Task: estimate the HSE06 result for LaCrMoO₆ (P-31c, trigonal).
Answer: magnitude of the largest Cr magnetic moment within atomic spheres 2.43 μ_B

Task: estimate the HSE06 result for TlBa₂F₈ (Imm2, orthorhombic).
Answer: magnitude of the largest F magnetic moment within atomic spheres 0.37 μ_B

Task: estimate the HSE06 result for Cs2MnBr5 (P4/mmm).
Answer: magnitude of the largest Mn magnetic moment within atomic spheres 3.97 μ_B

Q: What does HSE06 give for Ba₃Fe₂AlO₉ (P-3m1, trigonal)?
A: The magnitude of the largest Fe magnetic moment within atomic spheres is 3.52 μ_B and the magnitude of the largest O magnetic moment within atomic spheres is 0.13 μ_B.

Q: What does HSE06 give for NaMo₂O₂(PO₄)(P₂O₇) (P-1, triclinic)?
A: The magnitude of the largest Mo magnetic moment within atomic spheres is 0.42 μ_B.

Task: estimate the HSE06 result for Ni₃Pd₂AuSe₈ (R3m, rhombohedral).
Answer: magnitude of the largest Ni magnetic moment within atomic spheres 1.03 μ_B, magnitude of the largest Pd magnetic moment within atomic spheres 0.34 μ_B and magnitude of the largest Se magnetic moment within atomic spheres 0.14 μ_B

Q: What does HSE06 give for Rb₂NaCuCl₆ (Fm-3m, cubic)?
A: The magnitude of the largest Cu magnetic moment within atomic spheres is 0.88 μ_B and the magnitude of the largest Cl magnetic moment within atomic spheres is 0.14 μ_B.

Task: estimate the HSE06 result for Ni₃CoSe₆ (R3, rhombohedral).
Answer: magnitude of the largest Ni magnetic moment within atomic spheres 1.21 μ_B, magnitude of the largest Co magnetic moment within atomic spheres 0.74 μ_B and magnitude of the largest Se magnetic moment within atomic spheres 0.12 μ_B

Q: What does HSE06 give for BaYFe₂O₅ (P4/mmm, tetragonal)?
A: The magnitude of the largest Fe magnetic moment within atomic spheres is 3.74 μ_B.

Q: What does HSE06 give for copper(II) sulfate (P-42c, tetragonal)?
A: The magnitude of the largest Cu magnetic moment within atomic spheres is 0.78 μ_B.
When CuSO4 (CuSO4 type, Pnma) is measured, the ordered moment is 0.8 μB (for Cu, neutron diffraction).

Q: What does HSE06 give for Sr₆AlIr₂O₁₂ (C2/m, monoclinic)?
A: The magnitude of the largest Ir magnetic moment within atomic spheres is 0.72 μ_B and the magnitude of the largest O magnetic moment within atomic spheres is 0.24 μ_B.

Task: estimate the HSE06 result for CsAg2MnCl6 (P-1).
Answer: magnitude of the largest Mn magnetic moment within atomic spheres 4.47 μ_B, magnitude of the largest Ag magnetic moment within atomic spheres 0.21 μ_B and magnitude of the largest Cl magnetic moment within atomic spheres 0.10 μ_B

Task: estimate the HSE06 result for NaMoTeO6 (P-31c).
Answer: magnitude of the largest Mo magnetic moment within atomic spheres 0.49 μ_B

Task: estimate the HSE06 result for BaNi(SeO4)2 (R-3).
Answer: magnitude of the largest Ni magnetic moment within atomic spheres 1.75 μ_B

Task: estimate the HSE06 result for Rb2Ni2TeO6 (C2/m).
Answer: magnitude of the largest Ni magnetic moment within atomic spheres 1.72 μ_B

Q: What does HSE06 give for Li₂TlCrF₈ (Cmmm, orthorhombic)?
A: The magnitude of the largest Cr magnetic moment within atomic spheres is 2.41 μ_B.

Task: estimate the HSE06 result for barium hexafluoroiridate(IV) (R-3, rhombohedral).
Answer: magnitude of the largest Ir magnetic moment within atomic spheres 0.54 μ_B

Task: estimate the HSE06 result for CsCrH2F6 (C2/c).
Answer: magnitude of the largest Cr magnetic moment within atomic spheres 2.40 μ_B

Q: What does HSE06 give for Ca₃Mn₃(AsO₄)₄ (P2₁/c, monoclinic)?
A: The magnitude of the largest Mn magnetic moment within atomic spheres is 4.17 μ_B.

Q: What does HSE06 give for NiRhRuO₆ (P-31c, trigonal)?
A: The magnitude of the largest Ni magnetic moment within atomic spheres is 1.69 μ_B, the magnitude of the largest Ru magnetic moment within atomic spheres is 1.45 μ_B, the magnitude of the largest Rh magnetic moment within atomic spheres is 0.69 μ_B and the magnitude of the largest O magnetic moment within atomic spheres is 0.35 μ_B.

Q: What does HSE06 give for nickel(II) phosphate (Cmce, orthorhombic)?
A: The magnitude of the largest Ni magnetic moment within atomic spheres is 1.74 μ_B.

Q: What does HSE06 give for MnSnSb₂O₈ (Cmmm, orthorhombic)?
A: The magnitude of the largest Mn magnetic moment within atomic spheres is 4.20 μ_B.

Task: estimate the HSE06 result for Sr₂Cr₂O₇ (P-1, triclinic).
Answer: magnitude of the largest Cr magnetic moment within atomic spheres 0.77 μ_B

Q: What does HSE06 give for UTiCl₆ (C2/m, monoclinic)?
A: The magnitude of the largest U magnetic moment within atomic spheres is 2.06 μ_B and the magnitude of the largest Ti magnetic moment within atomic spheres is 1.36 μ_B.